RPBE//rev-vdW-DF2 gives N2O* → N2* + O* on Rh(111) with 2.5 Me-amd per nm² (1.57 nm² cell, Me-amd: N,N'-dimethylacetamidinate) (remark: not checked against measurements) a reaction energy (each species adsorbed separately) of -2.43 eV.

rev-vdW-DF2 gives *CH3CCH2 → *CH3CCH + *H on Ni2Al3(10-11) (Al-terminated) (remark: not checked against measurements) a reaction energy (each species adsorbed separately) of -0.38 eV.